Calculated properties

Compound, Symmetry, System, Method, Formation energy [eV]
ZrNiAu, I4mm, "neutral Zr vacancy, Zr-rich", DFT (r2SCAN), 3.54
hexagonal La₃MnGaS₇, P6₃, "V(Ga)⁰, μ_Ga at the Ga-rich limit", DFT (r2SCAN), 4.68
MgMnTi2O6, R3, "neutral O vacancy, O-rich", r²SCAN+U, 6.19
cubic PtAsS, P2₁3, "V(Pt)⁰, μ_Pt at the Pt-rich limit", DFT (r2SCAN), 0.90
orthorhombic K₂Ag₂GeSe₄, Fddd, "V(Ag)⁰, μ_Ag at the Ag-rich limit", r²SCAN+rVV10, 0.97
orthorhombic CuHg₂Te₃, Imm2, "V(Cu)⁰, μ_Cu at the Cu-rich limit", r²SCAN+rVV10, 0.96
monoclinic Gd₃BiO₃, C2/m, "V(O)⁰, μ_O at the O-rich limit", DFT (r2SCAN), 6.53
rhombohedral Y₄Ti₃SnO₁₄, R3̄m, "V(O)⁰, μ_O at the O-rich limit", DFT (r2SCAN), 4.44
SrLa7Cu4Sn4O24, Pm, "neutral O vacancy, O-rich", DFT (r2SCAN), 2.01
tetragonal MgAg₅Zn₄, P4/mmm, "V(Ag)⁰, μ_Ag at the Ag-rich limit", DFT (r2SCAN), 0.34
trigonal PtS₂, P3̄m1, "V(S)⁰, μ_S at the S-rich limit", hybrid DFT (HSE06), 2.06
half-Heusler ZrNiSn, F4̄3m, "V(Zr)⁰, μ_Zr at the Zr-rich limit", DFT (r2SCAN), 5.21